formula; space group; method; result
Au3 In4 Rh1 Sr2; P-4m2; DFT-r2SCAN; "CIELAB lightness L* 83; CIE a* 1; CIE 1976 b* coordinate 6; chroma in the CIE L*a*b* colour space 6"
La3NiAl3Si2; P-62m; DFT-r2SCAN; "average Bader volume of La 22.2 Å^3; average Bader volume of Ni 21.3 Å^3; average Bader volume of Al 17.1 Å^3; average Bader volume of Si 28.2 Å^3"
Bi1 Dy1 Ni1; F-43m; DFT-r2SCAN; "electron effective mass for density of states calculations 2.7 m_0; effective density of states in the conduction band at room temperature 1.1e+20 cm^-3; spacing of the two lowest CBs 1.97 eV; effective hole mass 0.28 m_0; m*_DOS,h 0.84 m_0; effective density of states in the valence band at room temperature 1.9e+19 cm^-3"
CsBe2UCl8; R-3; r2SCAN+U; conduction-band effective mass parallel to the ab plane 37 m_0
Mg2 P1 Pd2 Pt4; I4/mmm; DFT-r2SCAN; "ε_2 at 3 eV excluding the intraband (Drude) term 9.9; ε_2 at 5 eV excluding the intraband (Drude) term 6.2"
CaRhGe3; Cmmm; DFT-r2SCAN; "bare conduction-electron plasma energy E_p 4.28 eV; minimum Drude plasma frequency over polarization directions 3.25 eV; lowest plasmon energy 15.54 eV; plasmonic quality factor −ε_1/ε_2 at 633 nm 0.03; solar absorptance of an opaque sample 45 %; T_lum (film thickness 10 nm) 40 %"
Al1 In1 Zr1; I41/amd; DFT-r2SCAN; "R(450 nm) 50 %; R(550 nm) 53 %; R(633 nm) 52 %; R(650 nm) 52 %"
Ag1 Rb1 S4 Y2; Cmcm; r2SCAN+rVV10; "hole effective mass along a 0.40 m_0; m_h* (∥ c) 1.4 m_0; effective hole mass parallel to b 5.1 m_0"
P1 Sc3 Te1; P21/m; DFT-r2SCAN; "normalized volume derivative of the magnetic moment, (V/M)(dM/dV) 1.18; bulk modulus of elasticity 79.4 GPa"
Ir2 La3 Ni1 Zn3; P-62m; DFT-r2SCAN; V/N 20.5 Å³/atom
As2 Hg1 O8 Ti1; C2/m; r2SCAN shifted to the HSE06 gap; "refractive index in the long-wavelength limit 1.89; electronic part of the relative permittivity (ε_el) 3.57; n at 589 nm 1.93; long-wavelength birefringence 0.107; refractive-index anisotropy at 589 nm 0.115; Abbe number V_d 27"
Mn3V2Si3O12; P-1; r2SCAN+U; bulk elastic modulus 162 GPa
Y2Cu6Ga; P-3m1; DFT-r2SCAN; "Y 4d partial density of states at the Fermi level per eV per Y atom 0.76; Cu 3d partial density of states at the Fermi level per eV per Cu atom 0.097; Ga 4s partial density of states at the Fermi level per eV per Ga atom 0.038; Ga 4p partial density of states at the Fermi level per eV per Ga atom 0.43"
F6 Fe1 K2 Na1; Fm-3m; r2SCAN+U; energy offset ΔE to the next same-spin valence band 0.00 eV
C2H6N6; P21/c; r2SCAN+rVV10; effective mass of electrons 18.00 m_0
Y9Al3O2; P-3m1; DFT-r2SCAN; number of electrons per f.u. not assigned to any atom 0.56
Nb6 Rh2 Ti1; C2/m; DFT-r2SCAN; "V_zz at the Ti nucleus 0.34 ×10²¹ V/m²; EFG asymmetry parameter η at the Ti site 0.77; magnitude of C_Q(Ti) 2.04 MHz; highest ν_NQR(Ti) 0.410 MHz; V_zz at the Rh nucleus 7.30 ×10²¹ V/m²; EFG asymmetry parameter η at the Rh site 0.07"
Ag1 Cu1 La3; Cmcm; DFT-r2SCAN; V/N 28.7 Å³/atom
Co5 Ga2 Sm2; R-3m; DFT-r2SCAN; bulk elastic modulus 116 GPa
Cd1 Mg1 O2; Cm; DFT-r2SCAN; "average net Bader charge per Mg atom 1.73 e; average net Bader charge per Cd atom 1.17 e; average net Bader charge per O atom -1.45 e"
Ga1 La2 Zn7; P-4m2; DFT-r2SCAN; formation energy from the elements -0.42 eV per atom
Cu3CdCl8; C2/m; r2SCAN+rVV10; "conduction-band mass along the layers 2.2 m_0; electron effective mass for density of states calculations 10 m_0; effective density of states in the conduction band at room temperature 8e+20 cm^-3; spacing of the two lowest conduction bands in the spin channel of the CBM 0.00 eV; effective hole mass 2.5 m_0; intralayer hole effective mass 1.7 m_0"
Ga1 Sn1 Sr2; P21/m; DFT-r2SCAN; V/N 33.0 Å³/atom
C5H5BrN2; P21/c; r2SCAN+rVV10; C46 1.3 GPa
Ni2PdSb6; P-31m; DFT-r2SCAN; "ε_2 at 3 eV excluding the intraband (Drude) term 16; ε_2 at 5 eV excluding the intraband (Drude) term 5.7"
ScZnAl2; Ama2; DFT-r2SCAN; "Re(ε) at 633 nm -2.1; imaginary part of the dielectric constant at a wavelength of 633 nm 27"
Al2 Cs3 H9; P63/mmc; DFT-r2SCAN; "energy above hull (E_hull) 0.0 meV per atom; cohesive energy of the solid 2.50 eV per atom; ρ_calc 3.05 g cm⁻³"
Cl6 Mn1 Sr1 Tl2; R-3; r2SCAN+U+rVV10; "conduction-band effective mass parallel to the ab plane 1.2 m_0; conduction-band effective mass along c 0.57 m_0"
ErPt3; Pm-3m; DFT-r2SCAN; DOS(E_F) (with SOC) 0.74 per eV per atom
B2 La1 O6 Sc1; R-3; DFT-r2SCAN; "C11 276 GPa; C12 120 GPa; C13 105 GPa; C33 154 GPa; C44 46.8 GPa; C14 22.9 GPa"
Ag3 Au2 Sn1; Fddd; DFT-r2SCAN; "ε_2 at 0.5 eV excluding the intraband (Drude) term 111; ε_2 at 0.75 eV excluding the intraband (Drude) term 69; ε_2 at 1 eV excluding the intraband (Drude) term 39; ε_2 at 1.25 eV excluding the intraband (Drude) term 26; ε_2 at 1.5 eV excluding the intraband (Drude) term 17; ε_2 at 2 eV excluding the intraband (Drude) term 13"
Cr1 Si3 Ta4; I4/mcm; DFT-r2SCAN; Cr-site μ_spin magnitude (incl. SOC) 2.33 μB